First-principles data

crystal & system & theory & remark & result \\
\hline
O-deficient site (V_O) with added N close to the a-SiO2/a-InGaZnO4 interface & 2.2 Å into the a-InGaZnO4 from interface 2 & r²SCAN & one site in one model; includes a wider rearrangement of the stack; an unsure charge correction; not checked against measurements & N binding energy at fixed charge state q = +1 (free-atom reference, positive = bound) 3.59 eV \\
O-deficient site (V_O) with added N close to the a-La2O3/a-HfO2 interface & 0.5 Å into the a-HfO2 from interface 1 & HSE & one site in one model; a lower structure may be missing; not checked against measurements & N binding energy with EF at midgap of a-La2O3 (free-atom reference, positive = bound) 4.36 eV \\
O vacancy with added N near the interface of Al2O3 on cation-terminated In0.5Ga0.5As(001) & 0.1 Å into In0.5Ga0.5As from interface 1 (cation-terminated top (001) face of In0.5Ga0.5As, in contact with Al2O3) & HISS & one site in one model; includes a wider rearrangement of the stack; not checked against measurements & N binding energy at fixed charge state q = +1 (free-atom reference, positive = bound) 4.48 eV; N binding energy at fixed charge state q = 0 (free-atom reference, positive = bound) 3.58 eV; N binding energy at fixed charge state q = -1 (free-atom reference, positive = bound) 6.39 eV; N binding energy Eb (free-atom reference, EF at the In0.5Ga0.5As VBM, positive = bound) 4.21 eV; Eb vs. free N atom (EF = Ev + Eg/2 in In0.5Ga0.5As, > 0 if bound) 3.79 eV; nitrogen binding energy referenced to the isolated atom in the n-type limit (Fermi energy at the CBM of In0.5Ga0.5As, positive if favorable) 4.03 eV \\
an O vacancy with added N near the interface of amorphous HfO2 on amorphous SiO2 & 1.2 Å into the amorphous HfO2 from interface 1 & HSE & one site in one model; not checked against measurements & N binding energy at fixed charge state q = 0 (free-atom reference, positive = bound) 5.89 eV; Eb(N) at EF = EC of a-HfO2 (vs. free N atom, Eb > 0 means bound) 9.49 eV \\